Relaxed structures from a DFT study of C on O's site next to interstitial Li in SiO2 (P3221)

They can include metastable forms and reference structures, such as a clean host or a free molecule. Learned potentials proposed many of the starting structures, and made any amorphous part.

A periodic cell (CLiO95Si48, charge -1), relaxed in HSE06:
145
Lattice="-12.2981 4.2602 0 -2.4596 -12.7805 0 7.3788 4.2602 10.8321" pbc="T T T"
Si -13.495 -6.28 0.002
Si -3.664 -6.284 0.03
Si -10.956 -2.047 0.023
Si -6.078 -10.565 0.053
Si -1.143 -2.167 0.147
C -4.339 -1.605 0.343
O -12.013 -6.076 0.588
O -11.935 2.48 0.604
O -7.044 2.567 0.55
O -4.602 -10.309 0.653
O -7.084 -6.048 0.652
O -2.199 -6.03 0.656
O -9.504 -1.828 0.667
O -9.553 -6.782 1.113
O -9.48 1.806 1.144
O -2.164 -11.041 1.187
O -4.648 -6.787 1.215
O -12.018 -2.485 1.154
O -6.983 -2.45 1.177
O -4.604 1.964 1.307
O -1.974 -2.654 1.422
Si -3.625 -10.794 1.833
Si -10.993 -6.505 1.769
Si -6.106 -6.514 1.846
Si -1.17 -6.492 1.806
Si -8.441 -2.265 1.808
Si -3.551 -2.268 1.761
Si -10.94 2.015 1.793
Si -6.119 2.108 1.796
O -4.204 -3.627 2.385
O -11.458 0.641 2.446
O -6.675 0.717 2.359
O -11.502 -7.855 2.476
O -6.674 -7.861 2.52
O -1.69 -7.861 2.48
O -8.948 -3.643 2.477
O -1.679 0.611 2.485
O -1.069 -5.356 2.942
O -10.912 -5.33 2.862
O 1.403 -1.113 2.937
O -3.54 -9.654 2.97
O -6.046 -5.377 2.981
O -8.429 -1.126 2.956
O -6.167 3.215 2.97
O -3.46 -1.26 3.059
Si -2.619 -8.509 3.626
Si -9.967 -4.234 3.579
Si -5.091 -4.219 3.576
Si -0.12 -4.233 3.597
Si -2.605 -0.05 3.639
Si -7.502 0.039 3.56
Si -9.975 4.277 3.621
Si -7.63 -8.498 3.654
O -10.909 -3.083 4.186
O -3.588 1.081 4.236
O -3.577 -7.399 4.293
O -6.011 -3.095 4.266
O -1.041 -3.093 4.258
O -8.449 1.134 4.269
O 1.37 1.136 4.271
O -8.543 -7.387 4.363
O -6.446 -0.531 4.63
O -4.142 -4.865 4.721
O -1.671 -9.14 4.765
O -9.125 -4.899 4.773
O 0.8 -4.871 4.75
O -1.641 -0.588 4.825
O -9.05 3.631 4.77
O -4.237 3.572 4.761
Si 1.327 -6.259 5.388
Si -3.642 -6.228 5.403
Si -1.127 -1.99 5.426
Si -6.017 -1.903 5.357
Si -3.675 2.201 5.383
Si -8.526 2.255 5.422
Si 1.29 2.261 5.429
Si -8.617 -6.234 5.496
O -2.189 -5.99 6.044
O -9.531 -1.751 6.027
O -4.532 -1.72 5.972
O -2.21 2.467 5.989
O -7.129 -6.014 6.078
O 0.328 -1.754 6.064
O -7.076 2.505 6.075
O 2.734 2.48 6.085
O 0.269 -6.773 6.494
O -4.654 -6.676 6.587
O -2.128 -2.515 6.586
O 2.774 -2.501 6.583
O -7.008 -2.225 6.553
O -4.641 1.692 6.572
O 0.251 1.784 6.565
O -7.13 6.066 6.684
Si -6.116 -6.49 7.222
Si -1.164 -6.535 7.169
Si -8.516 -2.306 7.188
Si 1.316 -2.28 7.225
Si -3.601 -2.237 7.171
Si -6.084 1.972 7.23
Si -1.215 2.022 7.177
Si 3.693 2.021 7.308
O -8.812 -3.724 7.726
O -1.726 -7.906 7.797
O 0.785 -3.676 7.82
O -4.193 -3.594 7.825
O -6.639 0.624 7.893
O 3.191 0.6 7.9
O -1.709 0.65 7.855
O -4.145 4.925 7.906
O -1.075 -5.438 8.349
O -1.216 3.198 8.274
O 3.77 -5.403 8.36
O -6.08 -5.346 8.388
O 1.358 -1.195 8.405
O -3.546 -1.144 8.353
O -5.95 3.088 8.382
O 3.65 3.128 8.447
Si -0.11 -4.324 8.991
Si -5.07 -4.234 9.001
Si -7.597 -0.033 9.018
Si -2.599 -0.024 9.013
Si -0.221 4.269 8.953
Li -7.89 -4.333 9.058
Si 2.242 -0.011 9.061
Si -5.026 4.212 9.056
O -1.11 5.452 9.606
O -6.104 -3.188 9.689
O -1.035 -3.199 9.68
O 3.797 -3.155 9.717
O -3.538 1.065 9.725
O 1.223 1.076 9.654
O -5.986 5.258 9.799
O 1.266 -7.57 9.914
Si 3.944 3.591 9.979
O 0.854 -4.973 10.101
O -4.13 -4.848 10.143
O -1.641 -0.687 10.122
O 0.641 3.586 10.099
O -6.636 -0.663 10.168
O 3.173 -0.662 10.212
O -4.03 3.588 10.155
O 5.594 3.421 10.293
Si -1.134 -2.051 10.803
Si 1.371 2.284 10.772
Si -1.129 6.55 10.781

A periodic cell (CLiO95Si48, charge +1, net moment 2 μB), relaxed in HSE06:
145
Lattice="-12.2981 4.2602 0 -2.4596 -12.7805 0 7.3788 4.2602 10.8321" pbc="T T T"
Si -6.088 -10.529 0.008
Si -8.53 -6.258 0.007
Si -13.411 -6.176 0.045
Si -3.616 -6.238 0.008
Si -10.974 -1.971 0.012
Si -6.101 -2.006 0.006
Si -8.49 2.245 0.046
O -4.601 -10.296 0.581
O -7.076 -6.019 0.646
O -12.034 2.472 0.613
O -11.965 -5.965 0.68
O -2.166 -5.984 0.66
O -4.643 -1.763 0.652
O -9.532 -1.718 0.676
O -7.037 2.391 0.694
O -2.164 -10.998 1.126
O -2.213 -2.543 1.135
O -9.561 1.758 1.144
O -9.531 -6.762 1.171
O -4.622 -6.756 1.157
O -11.993 -2.469 1.154
O -7.091 -2.518 1.168
O -4.569 1.741 1.207
Si -3.623 -10.761 1.779
Si -10.972 -6.52 1.835
Si -6.078 -6.525 1.806
Si -1.15 -6.508 1.797
Si -8.536 -2.257 1.824
Si -3.652 -2.265 1.821
Si -11.014 1.992 1.788
Si -6.029 1.933 1.859
O -11.533 -7.897 2.444
O -6.603 -7.911 2.439
O -1.645 -7.923 2.387
O 0.761 -3.644 2.432
O -1.679 0.635 2.407
O -9.074 -3.638 2.451
O -4.167 -3.627 2.499
O -6.521 0.553 2.517
O -3.552 -9.64 2.925
O 1.345 -1.131 2.924
O -10.912 -5.42 3.006
O -6.017 -5.415 2.974
O -1.081 -5.42 2.989
O -8.445 -1.159 3.001
O -3.525 -1.131 2.955
O -5.988 3.073 2.991
Si -7.535 -8.535 3.599
Si -2.588 -8.514 3.554
Si -9.986 -4.261 3.623
Si -5.103 -4.276 3.643
Si -0.148 -4.267 3.613
Si -2.592 0.017 3.589
Si -10.014 4.254 3.596
Si -7.508 -0.028 3.654
O -8.524 -7.41 4.196
O -3.5 -7.34 4.157
O 1.338 1.128 4.235
O -3.524 1.153 4.243
O -10.928 -3.129 4.27
O -6.05 -3.149 4.299
O -1.075 -3.121 4.258
O -8.441 1.135 4.257
O -1.675 -9.139 4.725
O -1.629 -0.599 4.724
O -9.047 -4.884 4.78
O -4.189 -4.904 4.816
O 0.804 -4.879 4.765
O -6.62 -0.651 4.849
O -9.091 3.62 4.755
O -4.141 3.654 4.775
Si -8.568 -6.304 5.364
Si -3.628 -6.303 5.379
Si 1.278 -6.268 5.419
Si -1.117 -1.971 5.389
Si -8.541 2.257 5.411
Si -3.624 2.265 5.41
Si 1.285 2.261 5.382
Si -6.089 -2.036 5.462
O -7.091 -6.13 5.977
O 0.339 -1.751 6.033
O 2.754 2.477 6.008
O -2.207 -6.041 6.079
O -9.572 -1.808 6.108
O -4.628 -1.822 6.091
O -7.093 2.528 6.061
O -2.178 2.504 6.07
O -4.638 -6.944 6.469
O 0.269 -6.752 6.574
O -7.09 -2.525 6.643
O 2.769 -2.514 6.581
O -2.119 -2.423 6.567
O -4.643 1.751 6.551
O 0.295 1.807 6.566
O -7.093 6.002 6.552
Si -6.098 -6.715 7.101
Si -1.183 -6.514 7.228
Si 1.312 -2.258 7.216
Si -3.558 -2.198 7.229
Si -6.095 1.975 7.201
Si -1.155 2.034 7.223
Si 3.74 1.974 7.171
Si -8.547 -2.231 7.252
O -6.63 0.581 7.806
O -4.202 4.718 7.77
O -1.659 -7.896 7.894
O 0.778 -3.633 7.864
O -1.627 0.649 7.888
O 3.23 0.622 7.862
O 3.334 -7.881 8.02
O -3.963 -3.571 7.976
O 3.808 3.129 8.311
C -5.912 -5.453 8.385
O -1.109 -5.379 8.37
O 3.822 -5.396 8.426
O -3.542 -1.053 8.357
O 1.374 -1.141 8.379
O -6.037 3.021 8.432
O -1.103 3.16 8.377
Si 2.231 -8.549 9.031
Si -0.161 -4.254 9.019
Si -7.526 0.028 9.021
Si -2.577 0.041 9.036
Si 2.296 0.004 9.027
Si -5.091 4.182 9.007
Si -0.158 4.278 9.038
Si -4.863 -4.187 9.138
Li -7.507 -4.08 9.296
O -6.011 5.359 9.627
O 1.325 -7.428 9.703
O -5.937 -3.1 9.737
O -1.084 -3.118 9.681
O 3.855 -3.094 9.676
O -3.506 1.18 9.683
O 1.366 1.152 9.664
O -1.081 5.45 9.659
O 5.728 3.578 10.124
O 0.763 -4.912 10.171
O -6.558 -0.586 10.163
O -1.677 -0.622 10.196
O 3.234 -0.604 10.191
O 0.748 3.64 10.211
O -4.126 3.661 10.185
O -3.988 -4.81 10.324
Si 6.188 2.165 10.826

A periodic cell (CLiO95Si48, charge +2, net moment 1 μB), relaxed in HSE06:
145
Lattice="-12.2981 4.2602 0 -2.4596 -12.7805 0 7.3788 4.2602 10.8321" pbc="T T T"
Si -6.044 -10.566 0.016
Si -8.74 -6.276 0.032
Si -8.59 2.279 0.057
O -3.195 -10.646 0.437
O -12.005 2.432 0.611
O -2.31 -6.014 0.697
O -9.597 -1.805 0.667
O -4.663 -1.729 0.666
O -7.122 2.545 0.673
O -10.157 -6.54 0.752
C -4.448 -10.497 0.945
O -4.87 -6.721 0.935
O -7.491 -6.088 1.014
O -12.133 -2.52 1.042
O -12.802 -6.119 1.105
O -7.122 -2.552 1.09
O -2.184 -2.515 1.114
O -9.556 1.726 1.227
O -4.631 1.776 1.176
Si -11.367 -6.469 1.808
Si -6.185 -6.531 1.84
Si -1.245 -6.518 1.791
Si -8.549 -2.309 1.794
Si -3.63 -2.275 1.764
Si -11.03 1.992 1.821
Si -6.103 2.016 1.802
O -1.785 -7.906 2.425
O -9.095 -3.679 2.433
O -4.145 -3.631 2.441
O -6.495 -7.976 2.49
O -11.514 -7.91 2.507
O 0.719 -3.622 2.493
O -6.611 0.639 2.458
Si -1.79 1.932 2.718
O -1.279 0.387 2.786
O -11.057 -5.347 2.916
O -8.43 -1.192 2.948
O -3.505 -1.136 2.944
O 1.302 -1.106 2.942
O -5.933 -5.449 3.003
O -1.103 -5.426 2.965
O -5.995 3.12 2.98
O -3.452 -9.711 3.44
Si -7.53 -8.508 3.6
Si -10.064 -4.267 3.583
Si -5.045 -4.262 3.621
Si -0.2 -4.274 3.639
Si -7.536 -0.028 3.598
Si -10.041 4.256 3.626
Si -2.459 -0.233 3.707
Si -2.498 -8.437 3.764
O -3.076 1.4 3.938
O -8.433 -7.341 4.212
O -10.975 -3.099 4.214
O -6.005 -3.134 4.256
O -1.162 -3.149 4.31
O -8.52 1.065 4.259
O 1.364 1.185 4.261
O -3.444 -7.31 4.383
O -9.147 -4.903 4.749
O -6.558 -0.622 4.748
O -1.425 -9.001 4.81
O 0.727 -4.881 4.805
O -4.069 -4.8 4.787
O -9.148 3.582 4.781
O -4.127 3.666 4.773
O -1.927 -0.768 5.092
Si 1.275 -6.273 5.403
Si -8.516 -6.234 5.389
Si -6.07 -2.01 5.405
Si -8.601 2.206 5.39
Si -3.53 2.321 5.351
Si 1.41 2.327 5.406
Si -3.554 -6.147 5.497
Si -1.222 -2.162 5.579
O -7.051 -5.953 6.002
O -9.54 -1.784 5.989
O -7.112 2.464 5.969
O 2.886 2.462 6.002
O -4.608 -1.797 6.077
O 0.243 -1.831 6.128
O -2.157 2.555 6.104
O -2.11 -5.897 6.153
O -4.627 1.584 6.271
O 0.319 -6.771 6.602
O -4.589 -6.604 6.639
O -7.073 -2.454 6.586
O 2.744 -2.532 6.602
O 0.353 1.912 6.555
O -6.982 5.992 6.59
O -2.19 -2.698 6.753
Si -6.025 1.991 7.028
Si -6.081 -6.425 7.206
Si -8.556 -2.238 7.171
Si 3.847 1.985 7.196
Si -1.083 2.102 7.23
Si -1.116 -6.494 7.279
Si -3.656 -2.292 7.28
Si 1.303 -2.259 7.274
O -6.491 0.638 7.822
O 3.287 0.617 7.823
O -1.594 0.691 7.816
O -4.091 4.941 7.812
O -1.693 -7.868 7.885
O -9.032 -3.595 7.874
O 0.794 -3.605 7.978
O -4.29 -3.519 8.068
O -5.822 3.083 8.181
O 3.776 -5.304 8.278
O -3.526 -1.031 8.331
O 3.87 3.12 8.338
O -6.117 -5.348 8.403
O 1.381 -1.084 8.372
O -1.09 3.174 8.418
O -1.008 -5.433 8.483
Si -7.599 0.092 8.9
Si -5.01 4.259 8.935
Si 2.338 -8.533 9.004
Li -5.014 -0.001 8.996
Si -2.457 0.032 8.975
Si 2.315 0.075 8.982
Si -0.111 -4.272 9.128
Si -0.161 4.328 9.065
Si -5.229 -4.246 9.156
O 3.84 -3.016 9.579
O 1.392 1.242 9.592
O -6.005 5.309 9.64
O 1.401 -7.407 9.675
O -3.532 1.055 9.67
O -1.111 5.461 9.693
O -6.235 -3.169 9.816
O -1.092 -3.2 9.816
O -6.538 -0.564 9.978
O -1.501 -0.62 10.059
O -4.095 3.589 10.084
O 5.731 3.58 10.134
O 0.885 -4.885 10.241
O 3.236 -0.519 10.166
O 0.75 3.7 10.238
O -4.288 -4.876 10.295
Si -6.567 -1.971 10.819
Si 3.661 -1.934 10.782
Si -3.644 2.242 10.817
Si 6.225 2.196 10.781
Si 1.275 2.292 10.814

A periodic cell (CLiO95Si48, charge +3), relaxed in HSE06:
145
Lattice="-12.2981 4.2602 0 -2.4596 -12.7805 0 7.3788 4.2602 10.8321" pbc="T T T"
Si -8.733 -6.277 0.044
Si -8.579 2.272 0.058
O -3.281 -10.556 0.339
O -4.655 -1.74 0.648
O -11.995 2.424 0.607
O -2.3 -6.002 0.689
O -9.581 -1.786 0.665
O -7.101 2.53 0.67
O -10.162 -6.539 0.751
C -4.403 -10.569 0.901
O -4.862 -6.719 0.925
O -7.492 -6.094 1.036
O -12.12 -2.506 1.031
O -12.81 -6.127 1.134
O -7.115 -2.559 1.085
O -2.177 -2.518 1.116
O -9.542 1.731 1.235
O -4.61 1.756 1.193
Si -3.635 -2.298 1.748
Si -11.346 -6.476 1.832
Si -6.172 -6.533 1.842
Si -1.228 -6.498 1.78
Si -8.54 -2.309 1.791
Si -11.021 1.987 1.821
Si -6.105 2.004 1.817
O -1.763 -7.893 2.41
O -9.099 -3.679 2.421
O -4.147 -3.649 2.43
O -6.459 -8.001 2.466
O -11.509 -7.916 2.517
O 0.729 -3.623 2.499
O -6.598 0.628 2.471
O -1.321 0.382 2.709
Si -1.799 1.926 2.782
O -11.055 -5.346 2.927
O -3.523 -1.149 2.931
O 1.291 -1.099 2.932
O -5.917 -5.469 3.02
O -1.096 -5.42 2.964
O -8.421 -1.202 2.953
O -5.969 3.114 2.979
O -3.48 -9.637 3.339
Si -7.505 -8.505 3.586
Si -10.058 -4.259 3.583
Si -5.041 -4.265 3.625
Si -0.192 -4.272 3.644
Si -7.538 -0.035 3.608
Si -10.048 4.248 3.629
Si -2.466 -0.265 3.686
Si -2.482 -8.4 3.751
O -3.048 1.406 3.934
O -8.4 -7.325 4.176
O -10.974 -3.097 4.215
O -6.001 -3.13 4.248
O 1.344 1.179 4.248
O -1.163 -3.152 4.313
O -8.52 1.067 4.254
O -3.424 -7.282 4.38
O -9.139 -4.897 4.747
O -1.453 -9.024 4.796
O 0.729 -4.879 4.814
O -4.061 -4.78 4.798
O -6.563 -0.62 4.764
O -9.163 3.577 4.79
O -4.103 3.674 4.765
O -1.895 -0.763 5.063
Si 1.277 -6.272 5.404
Si -8.504 -6.234 5.37
Si -6.068 -2.014 5.404
Si -8.603 2.202 5.391
Si -3.52 2.34 5.372
Si 1.411 2.315 5.402
Si -3.543 -6.127 5.505
Si -1.216 -2.166 5.582
O -7.048 -5.948 5.999
O -9.536 -1.788 5.99
O -7.109 2.465 5.962
O 2.892 2.458 5.978
O -4.606 -1.79 6.074
O 0.249 -1.84 6.13
O -2.126 2.549 6.087
O -2.104 -5.879 6.173
O -4.619 1.596 6.276
O 0.324 -6.774 6.607
O -4.583 -6.601 6.636
O -7.064 -2.466 6.59
O 2.754 -2.542 6.611
O 0.37 1.9 6.563
O -6.978 5.96 6.55
O -2.195 -2.677 6.758
Si -6.026 2.001 7.025
Si -6.078 -6.43 7.197
Si -8.549 -2.246 7.163
Si 3.855 1.955 7.163
Si -1.067 2.093 7.235
Si -1.109 -6.498 7.285
Si -3.663 -2.275 7.286
Si 1.31 -2.264 7.275
O -6.484 0.641 7.818
O 3.278 0.596 7.791
O -1.588 0.683 7.809
O -4.09 4.934 7.794
O -1.692 -7.874 7.881
O -9.027 -3.597 7.881
O 0.802 -3.613 7.98
O -4.315 -3.484 8.093
O -5.822 3.08 8.186
O 3.786 -5.316 8.282
O -3.534 -1.015 8.338
O 3.898 3.079 8.319
O -6.115 -5.358 8.404
O 1.379 -1.097 8.379
O -1.087 3.168 8.418
O -0.984 -5.456 8.511
Si -7.601 0.099 8.88
Si -5.004 4.261 8.929
Si 2.353 -8.576 8.985
Si -2.447 0.034 8.978
Li -4.997 0.056 8.981
Si 2.315 0.072 8.968
Si -0.102 -4.271 9.128
Si -0.158 4.323 9.063
Si -5.228 -4.266 9.16
O 3.847 -3.026 9.59
O 1.393 1.242 9.576
O -6.002 5.316 9.626
O 1.393 -7.467 9.68
O -3.511 1.069 9.672
O -1.105 5.461 9.692
O -1.074 -3.218 9.845
O -6.276 -3.215 9.854
O -6.539 -0.568 9.979
O -1.492 -0.633 10.055
O 3.247 -0.512 10.15
O -4.084 3.604 10.079
O 5.739 3.585 10.149
O 0.921 -4.899 10.237
O 0.758 3.7 10.236
O -4.278 -4.877 10.299
Si 1.262 -6.348 10.801
Si -6.484 -1.963 10.791
Si 3.671 -1.92 10.777
Si 6.233 2.184 10.782
Si -3.625 2.26 10.814
Si 1.276 2.285 10.803

A periodic cell (CLiO95Si48, charge +1, net moment 2 μB), relaxed in HSE06:
145
Lattice="-12.2981 4.2602 0 -2.4596 -12.7805 0 7.3788 4.2602 10.8321" pbc="T T T"
Si -8.737 -6.313 0.004
Si -3.719 -6.236 0.015
Si -8.544 2.257 0.021
Si -1.156 -1.949 0.064
O -3.158 -10.837 0.189
O -9.537 -1.757 0.618
O -7.067 2.493 0.617
C -4.34 -10.395 0.699
O -10.156 -6.602 0.705
O -2.281 -6.07 0.702
O -4.635 -1.752 0.682
O -11.996 2.577 0.691
O -7.501 -6.22 1.012
O -12.055 -2.441 1.034
O -4.854 -6.684 1.051
O -12.794 -6.201 1.061
O -7.094 -2.556 1.11
O -4.567 1.761 1.069
O -2.162 -2.432 1.228
O -9.536 1.794 1.206
Si -6.021 1.989 1.738
Si -11.357 -6.502 1.769
Si -1.166 -6.481 1.786
Si -8.527 -2.27 1.781
Si -3.642 -2.272 1.843
Si -10.992 2.055 1.842
Si -6.205 -6.547 1.906
O -4.149 -3.69 2.418
O -9.098 -3.631 2.417
O -6.537 0.618 2.414
Si -4.441 -10.472 2.53
O -11.47 -7.918 2.519
O -1.563 -7.869 2.473
O 0.783 -3.589 2.47
O -6.422 -7.964 2.634
O -11.045 -5.337 2.832
O -1.846 0.699 2.803
O -1.069 -5.351 2.921
O -8.407 -1.141 2.926
O -5.944 3.108 2.895
O -6.052 -5.384 3.005
O 1.349 -1.093 3.008
O -3.629 -1.23 3.078
O -3.148 -9.768 3.173
Si -10.061 -4.277 3.54
Si -5.065 -4.272 3.613
Si -0.136 -4.245 3.617
Si -7.475 0.003 3.574
Si -7.502 -8.59 3.656
Si -2.398 -8.468 3.704
Si -9.993 4.281 3.66
Si -2.769 -0.108 3.84
O -8.451 -7.418 4.214
O -10.973 -3.135 4.21
O -8.421 1.136 4.229
O -3.438 -7.375 4.267
O -1.09 -3.153 4.314
O -5.961 -3.108 4.271
O 1.42 1.215 4.271
O -3.775 0.934 4.562
O -9.15 -4.956 4.684
O -4.12 -4.89 4.763
O 0.803 -4.895 4.753
O -6.549 -0.608 4.751
O -9.093 3.622 4.819
O -1.423 -8.978 4.877
O -4.254 3.533 4.894
O -1.791 -0.718 4.955
Si -8.528 -6.279 5.353
Si -3.595 -6.26 5.422
Si 1.291 -6.293 5.383
Si -6.031 -1.98 5.411
Si -8.537 2.237 5.398
Si 1.412 2.337 5.43
Si -1.146 -2.074 5.503
Si -3.681 2.194 5.559
O -7.067 -5.964 5.965
O -9.528 -1.84 5.993
O -7.066 2.521 6.014
O -2.169 2.466 6.04
O 2.881 2.474 6.047
O -2.169 -5.99 6.111
O -4.579 -1.752 6.095
O 0.327 -1.778 6.074
O -4.643 -6.781 6.534
O 0.298 -6.761 6.562
O 2.796 -2.545 6.586
O -7.038 -2.432 6.589
O 0.355 1.88 6.56
O -6.986 5.975 6.572
O -2.109 -2.594 6.699
O -4.61 1.839 6.84
Si -6.102 -6.49 7.149
Si -1.143 -6.519 7.237
Si -8.528 -2.269 7.172
Si -3.581 -2.276 7.249
Si 1.339 -2.265 7.231
Si 3.859 1.963 7.21
Si -1.105 2.063 7.184
Si -6.138 2.142 7.251
O 3.304 0.592 7.835
O -1.576 0.657 7.826
O -4.234 4.938 7.793
O -1.673 -7.889 7.89
O -8.968 -3.653 7.857
O 0.786 -3.621 7.885
O -6.621 0.732 7.907
O -4.156 -3.585 7.953
O -6.01 -5.391 8.325
O 3.765 -5.346 8.289
O -1.053 -5.411 8.401
O -3.504 -1.061 8.365
O 1.419 -1.133 8.375
O 3.919 3.077 8.365
O -6.143 3.244 8.414
O -1.101 3.154 8.367
Li -5.02 0.046 8.89
Si 2.358 -8.532 8.991
Si -5.11 -4.279 9.049
Si -0.134 -4.263 9.04
Si -2.44 0.018 8.995
Si 2.347 0.026 8.997
Si -7.651 0.053 8.967
Si -5.095 4.327 9.005
Si -0.156 4.276 9.042
O 1.382 -7.374 9.533
O 1.422 1.179 9.628
O -6.085 -3.166 9.677
O -1.103 -3.167 9.711
O 3.741 -3.133 9.708
O -3.505 1.058 9.674
O -1.11 5.394 9.697
O -5.968 5.426 9.769
O -6.508 -0.589 9.963
O -4.075 3.61 10.03
O -1.487 -0.615 10.1
O -4.19 -4.9 10.209
O 0.839 -4.868 10.171
O 3.271 -0.58 10.167
O 0.765 3.638 10.201
O 5.692 3.656 10.204
Si 1.381 -6.285 10.726
Si -6.513 -2.041 10.729
Si -3.592 2.282 10.778
Si 1.311 2.258 10.824

A periodic cell (CLiO95Si48, charge +2, net moment 1 μB), relaxed in HSE06:
145
Lattice="-12.2981 4.2602 0 -2.4596 -12.7805 0 7.3788 4.2602 10.8321" pbc="T T T"
Si -10.97 -1.998 0.014
Si -8.539 2.17 -0.001
Si -13.424 -6.078 0.069
Li -2.448 -12.65 0.204
O -2.151 -6.022 0.635
O -4.627 -1.804 0.629
O -12.047 2.506 0.62
O -4.664 -10.198 0.68
O -7.079 -6.011 0.653
O -11.995 -5.898 0.732
O -9.525 -1.735 0.654
O -7.116 2.471 0.651
O -2.228 -10.954 1.103
O -9.553 -6.745 1.129
O -2.202 -2.618 1.087
O -9.596 1.717 1.121
O -4.645 1.744 1.115
O -4.616 -6.75 1.155
O -11.98 -2.511 1.156
O -7.081 -2.519 1.156
Si -3.674 -10.688 1.838
Si -10.964 -6.493 1.842
Si -6.07 -6.518 1.804
Si -1.142 -6.536 1.784
Si -8.529 -2.266 1.808
Si -3.634 -2.306 1.788
Si -11.021 1.978 1.807
Si -6.081 1.975 1.796
O -1.638 -7.955 2.377
O -11.534 -7.896 2.389
O -6.585 -7.908 2.438
O -9.067 -3.646 2.441
O 0.72 -3.636 2.435
O -6.592 0.597 2.444
O -1.642 0.642 2.387
O -4.136 -3.654 2.497
O -3.481 -1.147 2.893
O 1.346 -1.094 2.888
O -5.998 3.103 2.941
O -3.538 -9.632 3.018
O -1.079 -5.451 2.98
O -10.871 -5.44 3.049
O -6.007 -5.417 2.986
O -8.461 -1.16 2.976
Si -7.526 -8.537 3.582
Si -2.549 -8.493 3.592
Si -9.954 -4.254 3.637
Si -5.095 -4.266 3.639
Si -0.163 -4.294 3.625
Si -7.538 -0.006 3.605
Si -2.575 -0.002 3.557
Si -9.992 4.277 3.575
O -8.478 -7.398 4.219
O -3.456 -7.296 4.154
O -8.481 1.146 4.215
O -3.51 1.143 4.19
O 1.4 1.186 4.205
O -1.099 -3.159 4.276
O -10.895 -3.134 4.297
O -6.028 -3.117 4.27
O -1.626 -0.621 4.699
O -9.081 3.632 4.728
O -1.634 -9.1 4.766
O -8.987 -4.865 4.784
O -4.201 -4.882 4.844
O 0.819 -4.888 4.754
O -6.623 -0.61 4.789
O -4.144 3.635 4.764
Si -8.563 -6.29 5.376
Si -3.575 -6.261 5.37
Si 1.323 -6.257 5.435
Si -6.082 -1.984 5.415
Si -1.127 -1.989 5.387
Si -3.619 2.234 5.376
Si -8.548 2.258 5.381
Si 1.327 2.281 5.393
O -7.068 -6.121 6.03
O 0.329 -1.752 6.019
O -4.611 -1.724 6.022
O -7.087 2.515 6.011
O -2.179 2.486 6.043
O -2.166 -5.999 6.079
O -9.522 -1.773 6.101
O 2.769 2.511 6.07
O -4.575 -6.942 6.474
O -4.643 1.71 6.509
O 0.301 1.766 6.519
O 0.307 -6.727 6.594
O -7.038 -2.495 6.621
O 2.769 -2.505 6.556
O -2.141 -2.421 6.569
O -7.076 6.01 6.559
Si -6.053 -6.824 7.036
Si -6.098 1.954 7.149
Si -1.151 -6.503 7.231
Si -8.508 -2.262 7.246
Si 1.312 -2.259 7.196
Si -3.587 -2.135 7.182
Si -1.144 1.997 7.179
Si 3.768 1.987 7.218
O 0.765 -3.635 7.829
O -6.657 0.579 7.772
O -1.638 0.617 7.84
O -4.094 4.674 7.817
O -1.655 -7.89 7.869
O -8.963 -3.674 7.897
O -4.117 -3.503 7.902
O 3.252 0.614 7.863
C -5.974 -5.439 8.303
O -1.07 3.116 8.337
O -1.117 -5.378 8.385
O 3.85 -5.446 8.449
O 1.386 -1.154 8.367
O -3.559 -1.057 8.369
O -6.016 3.019 8.369
O 3.89 3.093 8.397
Si 2.346 -8.536 9.02
Si -0.16 -4.239 9.001
Si -7.548 0.032 8.994
Si -2.572 0.045 9.017
Si 2.308 -0.009 9.017
Si -5.075 4.139 9.003
Si -0.13 4.231 9.002
Si -4.969 -4.079 9.094
O 1.36 1.128 9.647
O -5.963 5.369 9.564
O -1.103 5.358 9.643
O 1.459 -7.393 9.697
O -1.084 -3.1 9.662
O 3.827 -3.098 9.652
O -3.503 1.189 9.651
O -5.994 -3.099 9.849
O -4.19 -4.978 10.144
O 0.776 -4.884 10.146
O -1.666 -0.602 10.179
O 3.249 -0.606 10.186
O -6.544 -0.516 10.153
O -4.157 3.64 10.217
O 0.783 3.622 10.179
O 5.793 3.601 10.18
Si 1.289 -6.242 10.819
Si -1.144 -1.98 10.822
Si 3.763 -1.988 10.827
Si 6.177 2.129 10.785
Si 1.291 2.232 10.818
